Simulation summary

[BEEF-vdW] NaGdOs3Si3 (P4/nmm) (remark: the magnetic order is undecided): largest atomic moment = 6.93 μB, magnetisation = 0.00 T, size of the spin polarisation at Fermi level = 0.00 %, lead of parallel spins over the best other order = -4 meV per magnetic atom
[r2SCAN] GeO6Pa2 (Cm, #8): volume = 13.3 Å³ per atom
[r2SCAN] m-zirconium oxide, (11-1) surface: adsorption energy of NH3 on a metal or metalloid ion = -1.12 eV
[HSE06] As2Ca4Cd2Se3 (P-3m1, #164): calculated least direct gap = 2.09 eV, calculated band gap with spin-orbit coupling = 1.78 eV
[r²SCAN+rVV10] In31RhSb32 (Cm, #8): volume = 34.4 Å³ per atom
[r²SCAN+rVV10] lanthanum sulfide chloride (P2_1/c, #14), (100) surface: ionization potential = 6.56 eV
[r2SCAN] calcium orthotellurate (R-3, #148): bulk modulus = 112 GPa
[r2SCAN] HfSi2Tc (Pbam, #55), (100) surface: work function = 3.95 eV
[r2SCAN] BaHf2N4Ti (R-3m, #166): mean surface energy of the equilibrium shape = 0.84 J/m², share of the equilibrium shape on its main form of face = 43 %, flatness of the equilibrium shape = 1.86, elongation of the equilibrium shape = 1, sphericity of the equilibrium shape = 0.81, formation energy of a 5 nm particle = -1.546 eV per atom
[r²SCAN+rVV10] B3Ba3BrO9Sr2 (C222_1, #20): volume = 16.2 Å³ per atom
[r²SCAN+rVV10] orthorhombic cesium tin tribromide, (100) surface: surface energy = 0.15 J/m²
[r2SCAN] CeHf7O16 (P1): density = 9.92 g/cm³, energy above competing phases = 44 meV/atom, cohesive energy = 7.66 eV/atom